{"formula": "rutile SnO2", "case": "manganese substituting for tin, +1 charge state, total spin 2, close to C2v", "xc": "r²SCAN on HSE06 geometries", "combined contribution of all manganese atoms to the net spin magnetisation [electrons]": 2.82, "combined contribution of all oxygen atoms to the net spin magnetisation [electrons]": 1.18, "combined contribution of all tin atoms to the net spin magnetisation [electrons]": 0.00}